Computed values

* NiCuAl (P3m1): TPSS density of states N(E) averaged over approximately EF ± 0.4 eV 0.573 states/eV per atom
* Ta2PdS6 (C2/m), neutral S vacancy (site 1 of 3), 27-atom cell: r2SCAN+rVV10 density of states N(E) averaged over approximately EF ± 0.4 eV 0.241 states/eV per atom
* LiCdSn (P63/mmc), Zn substituting for Sn, 25% Zn: PBEsol density of states N(E) averaged over approximately EF ± 0.4 eV 0.218 states/eV per atom
* TiSb2 (I4/mcm, no. 140), Cd_Sb, 1 out of 16: PBEsol density of states N(E) averaged over approximately EF ± 0.4 eV 0.551 states/eV per atom
* Mg3Sb2P4 (P-43m, no. 215): PBEsol density of states N(E) averaged over approximately EF ± 0.4 eV 0.249 states/eV per atom
* MoSnSe4 (P-6m2, no. 187), As_Se (next to 3 Mo), 1 out of 16: PBE density of states N(E) averaged over approximately EF ± 0.4 eV 0.337 states/eV per atom
* NiS (P-3m1, no. 164), Cl_S, 1 out of 18: r2SCAN density of states N(E) averaged over approximately EF ± 0.4 eV 0.743 states/eV per atom
* In2Ga2AsSb3 (R3m), Si substituting for In (site 2 of 2), 1 in 8: PBE density of states N(E) averaged over approximately EF ± 0.4 eV 0.113 states/eV per atom
* HfVMo2 (P2/m), Ta substituting for V, 12.5% Ta: PBEsol density of states N(E) averaged over approximately EF ± 0.4 eV 1.018 states/eV per atom
* HfMoN2 (P-6m2): PBE density of states N(E) averaged over approximately EF ± 0.4 eV 0.529 states/eV per atom
* GeSi3C3Sn (P3m1, no. 156): PBE+D3(BJ) density of states N(E) averaged over approximately EF ± 0.4 eV 0.147 states/eV per atom
* AlNaSi (P4/nmm, no. 129), Ga_Al, 1-in-8 doping, with +0.75% equibiaxial strain parallel to (001): BLYP density of states N(E) averaged over approximately EF ± 0.4 eV 0.149 states/eV per atom
* ordered TiGe0.5Si1.5 (C2, no. 5), Hf_Ti (next to 3 Ge and 7 Si), 1 out of 12: r2SCAN density of states N(E) averaged over approximately EF ± 0.4 eV 0.332 states/eV per atom
* MoN (P63/mmc), neutral Mo vacancy (site 2 of 2), 32-atom cell: r2SCAN (remark: doubtful: the average over energy may be far from the value at the Fermi level itself, and can even change the other way) density of states N(E) averaged over approximately EF ± 0.4 eV 0.383 states/eV per atom
* CoFe4 (I4/m, no. 87): PBEsol density of states N(E) averaged over approximately EF ± 0.4 eV 0.665 states/eV per atom, spin polarization ratio near the Fermi energy -8.06 %, largest atomic spin magnetic moment 2.526 μ_B
* CrTiO4 (Cmmm, no. 65), Fe_Cr, 1 out of 4: PBE density of states N(E) averaged over approximately EF ± 0.4 eV 0.403 states/eV per atom, spin polarization ratio near the Fermi energy 36.35 %, net spin magnetic moment per cell 8.261 μ_B, largest atomic spin magnetic moment 2.080 μ_B
* HfC (Immm, no. 71): r2SCAN density of states N(E) averaged over approximately EF ± 0.4 eV 0.124 states/eV per atom
* CoNi3Si8 (C2/m), Zn substituting for Ni (site 2 of 2), 1 in 9: rSCAN density of states N(E) averaged over approximately EF ± 0.4 eV 0.231 states/eV per atom
* Ti2WHf2C5 (R3m, no. 160), B_C (site 1 of 5), 20% B-doped: r2SCAN+rVV10 density of states N(E) averaged over approximately EF ± 0.4 eV 0.285 states/eV per atom
* SnAuY (P6_3mc, no. 186), Cd_Au, 25% Cd-doped: SCAN density of states N(E) averaged over approximately EF ± 0.4 eV 0.300 states/eV per atom
* Ni3RuCoSi10 (Imm2, no. 44): r2SCAN density of states N(E) averaged over approximately EF ± 0.4 eV 0.206 states/eV per atom, mixing energy relative to Co2Ni3Si10 and Ru2Ni3Si10 in the Immm structure 0.464 meV/atom
* Ca2In (Pnma): WC density of states N(E) averaged over approximately EF ± 0.4 eV 0.765 states/eV per atom
* Al2Au2Th (Cmme, no. 67): r2SCAN density of states N(E) averaged over approximately EF ± 0.4 eV 0.377 states/eV per atom
* ordered Ta0.5Nb0.5C (Pmm2, no. 25): PBE density of states N(E) averaged over approximately EF ± 0.4 eV 0.759 states/eV per atom
* Si4GeC3 (P-43m, no. 215), V_Si^×, 32-atom supercell: RPBE density of states N(E) averaged over approximately EF ± 0.4 eV 0.116 states/eV per atom
* ordered PtCuTe1.5S0.5 (I4/mmm, no. 139): PBEsol density of states N(E) averaged over approximately EF ± 0.4 eV 0.518 states/eV per atom
* fluorite-type NiSi2, Co_Ni, 1 out of 8: r2SCAN density of states N(E) averaged over approximately EF ± 0.4 eV 0.213 states/eV per atom
* Nb2Ta3TiN6 (Pm, no. 6), V_Nb^× (site 1 of 2), 24-atom supercell: PBE (remark: doubtful: the average over energy may be far from the value at the Fermi level itself, and can even change the other way) density of states N(E) averaged over approximately EF ± 0.4 eV 0.310 states/eV per atom
* BiCo2CuO4 (P-1, no. 2): PBE (remark: doubtful) density of states N(E) averaged over approximately EF ± 0.4 eV 0.331 states/eV per atom
* In2NS (R-3m, no. 166), V_N^×, 28-atom supercell: PBE density of states N(E) averaged over approximately EF ± 0.4 eV 0.226 states/eV per atom
* Ag10Cu2Sn3Sb (Pm): revPBE density of states N(E) averaged over approximately EF ± 0.4 eV 0.258 states/eV per atom
* Al2Nb3Ti3C4 (P-3m1, no. 164): LDA density of states N(E) averaged over approximately EF ± 0.4 eV 0.323 states/eV per atom